When BiPtTe (Pmn2₁) is calculated with r2SCAN+rVV10, the Fermi-level density of states g(EF) in the presence of SOC is 0.54 per eV per atom.